Compound; Space group; Case; Method; Remark; Result
SrCaPt4Sb4; P4mm; +4.5% biaxial strain in the (001) plane, other dimensions held; DFT (r2SCAN); -; average in-plane normal stress (+ tensile, − compressive) 7.127 GPa
ErPS4; I41/amd; -; HISS; -; largest local spin magnetic moment μ_spin 2.994 Bohr magnetons
potassium tantalum niobium oxide K2TaNbO6; Cm, No. 8; +2% uniaxial deformation along [001]; DFT (PBEsol); doubtful; mh* (harmonic average over directions) 1.541 m_e
Nb-Fe-Ir compound NbFeIr2; P4/mmm, No. 123; -; MACE-MPA-0 (machine-learned potential); without LO-TO splitting; top zone-centre optical mode 188 cm⁻¹
barium palladium oxide BaPdO3; P63mc, No. 186; -; DFT (r2SCAN); -; calculated Eg^dir 2.092 eV
Cu2ZnGeTe3Se; P1, No. 1; P1 ordering, 42% unlike pairs; SevenNet-l3i5 (machine-learned potential); -; V/N 26.5 Å³/atom
Cr2P; Fm-3m; -; DFT (LDA); -; "mean density of states in a window of roughly ±0.4 eV centred on EF 1.515 states/eV per atom; spin polarisation near the Fermi level 19.93 %; largest local spin magnetic moment μ_spin 1.229 Bohr magnetons"
CdTiBr6; R-3; -; DFT (r2SCAN); -; V/N 28.3 Å³/atom